Calculations on the band of the antisymmetric N-H stretch of weakly hydrogen-bonded NH2 bonded to two Hf (one mode per cell) at the reacting site after the step N-H* + MoO2Cl2 → N-MoO2Cl* + HCl on amine-functionalized monoclinic HfO$_{2}$(001) (3.8 bridging NH$_{2}$ per nm², 3.8 bridging OH per nm²) (1.1 nm² surface cell) with r²SCAN+rVV10 (remark: the product may have lower forms) yield a mean length of the stretching bonds of 1.016 Å, a Cartesian force constant between the bond's two atoms (along the bond) of 40.1 eV/Å² and a hydrogen-bond length from H to Cl of 2.44 Å.
Calculations on a single Y adatom on clean RuAl(110) with RPBE (remark: the same calculation in r2SCAN+rVV10 missed its lab check on barriers) yield a hopping diffusion barrier in the easiest direction of 0.494 eV and a hopping diffusion barrier in the second easiest direction of 0.706 eV.
Calculations on Cl diffusion along the Si-terminated 3C-SiC(111)/Rh(111) coincidence interface (coincidence-site match of 4:3 surface cells, θ = 30°, SiC strain 0.7%, 0.7%) with DFT-r2SCAN (remark: this method missed its lab check; an idealized interface) yield an activation energy including any defect formation (along [-101]) of 2.53 eV and an activation energy including any defect formation (along [1-21]) of 2.53 eV.
Calculations on 4H-SiC (space group P6₃mc) in which V replaces 2.78% of the Si atoms (1.3×10²¹ cm⁻³) (neutral impurity under periodic boundary conditions, cubic-like (k) site surrounded by 4 C, site-symmetry group m (C$_{s}$), cell held at the undoped r2SCAN lattice, without spin-orbit coupling) with TASK on r²SCAN geometries (remark: not checked against measurements; another form is close in energy, and other methods may prefer it) yield a magnetic moment per dopant of 1 μB, a magnetic moment on V of 1.11 μB and a magnetic moment on V's neighbors of -0.16 μB.
Calculations on the P$_\text{Te}$–Ag$_\text{Cd}$ pair in zinc blende CdTe [F-43m, No. 216] (q = +2, point group Cs) with DFT-r2SCAN (remark: the structure may be metastable in r2SCAN) yield a bond length P-Ag (at the defect, 64-site cell, one k-point) of 2.333 Å and a net spin moment of 0 μB.
Calculations on the reaction As-Se + H2 → As-H + H-Se of one molecule with one As-Se bond in amorphous As2Se3 (at one 2.42 Å bond picked as typical, with the attacked As bonded to 3 Se, and the leaving Se to 2 As at an angle of 91° to the bond) with r²SCAN+rVV10 (remark: this method missed its lab check on reaction energies; a learned potential made the glass; the attacked bond doesn't fully break) yield a free energy of reaction (each gas at 1 bar, 25 °C) of 1.43 eV, a free energy of reaction (each gas at 1 bar, 400 °C) of 1.89 eV and a free energy of reaction (each gas at 1 bar, 900 °C) of 2.49 eV.
Calculations on Ca on Al's site next to Ge on Al's site in α-Al2O3 [R-3c] (charge -1, spin 1/2, about C3 symmetry, nucleus: Al with 6 O at 1.82 to 1.99 Å, 2.83 Å from the atom with the most spin, mean of 3 alike) with PBEsol on HSE06 geometries (remark: this charge is never the stable one; the isotropic part lacks core polarization) yield an isotropic ²⁷Al hyperfine coupling a of -3.32 MHz and an axial ²⁷Al hyperfine coupling b (A∥ = a + 2b) of 0.44 MHz.
With RPBE on r²SCAN geometries, we obtain for Sb$_\text{i}$ in titanium silicide (TiSi$_{2}$) [Fddd, No. 70] (remark: not checked against measurements; it pushes an atom of Si off its site) a solution energy (against bulk Sb) of 3.28 eV.
Calculations on an N atom (in C6H18N3Sn; bonded to 2 C and Sn, and to Zn of the surface; one of 2 alike) of the adsorbed product of the step Sn(NMe2)4 → Sn(NMe2)3* + NMe2* on adsorbate-free wurtzite-type ZnO(10-10) (surface coverage 0.75 nm⁻²) with HSE06 ΔSCF on r²SCAN+rVV10 geometries (remark: its lab check passed, but had no case like this; the product may have lower forms) yield a core-level N 1s binding energy (from the vacuum level of the adsorbate-free surface, calibrated to one measured line) of 404.17 eV.
Calculations on Al(acac)(CH$_{3}$)* → Al(CH$_{3}$)* + acac* on Ru(10-11) (acac: acetylacetonate) with rev-vdW-DF2 (remark: this method puts whole depositions too far uphill) yield a reaction energy (each species adsorbed separately) of 0.26 eV.
With rev-vdW-DF2, we obtain for the reaction SiH$_{3}$CH$_{3}$* → CH$_{3}$* + SiH$_{3}$* on Si-terminated tetragonal WSi$_{2}$(112) precovered with 14.5 Si per nm² (supercell area of 1.24 nm²) (remark: the surface itself rearranges; the layer rearranges into a lower form than its reference; the search may have missed a lower arrangement of the layer) a C-Si distance in the transition state (breaking bond) of 2.45 Å, a magnitude of the transition state's imaginary frequency (rigid slab) of 383 cm-1, a net Bader charge on the adsorbate in the transition state of -0.05 e and a zero-point correction to the forward barrier of -0.09 eV.
Calculations on the polar Pca2₁ phase of ZrO$_{2}$ with 6.25 cat.% Sn (single-domain (001) epitaxial film at +2% in-plane biaxial strain, single Zr$_{30}$Sn$_{2}$O$_{64}$ SQS, 1 ∥ long axis, 3 ∥ polarization defined relative to the fluorite phase) with DFT-PBEsol (remark: not checked against measurements) yield a piezoelectric constant d33,f of a clamped film (along its normal) of -7.21 pm/V.
Calculations on a Bi-on-Al substitution in GaAlSb2 (gallium aluminum antimonide) [P-4m2, tetragonal] (atomically ordered alloy) with r²SCAN+rVV10 with HSE06 band edges (remark: spin-orbit coupling matters here, and is left out) yield a transition level above valence band (+1/0) of 0.62 eV and a transition level below conduction band (+1/0) of 0.47 eV.
Calculations on Cu [Fm-3m] (in shear on (111) along [1-10], other stresses relaxed) with DFT-PBEsol yield a true shear stress (at 17.5% shear strain) of 2.49 GPa.
With harmonic transition-state theory on rev-vdW-DF2, we obtain for the reaction Rh(CH2CHCH2)(CO)2* → Rh(CO)2* + CH2CHCH2* on Si-terminated MnP-type RhSi(011) (axes b < a < c) precovered with 7.6 I per nm² (supercell area of 1.58 nm²) (remark: this method missed its lab check on clean surfaces' barriers; the surface itself rearranges; the layer rearranges into a higher form than its reference, and a lower one may exist; only an estimate, as no saddle converged; may be too fast, as any rise to the separated fragments isn't counted) a log10 of the reaction probability per collision from the gas (300 °C, if the layer doesn't block it) of -23.1.
Calculations on polar orthorhombic ZrO$_{2}$ (space group Pca2₁) (epitaxially strained to the (101) plane of the polar phase at 0% biaxial strain, in its own lowest-energy orientation) with DFT-PBEsol (remark: not checked against measurements) yield an energy relative to the polar Pca21 film of 0.0 meV per formula unit.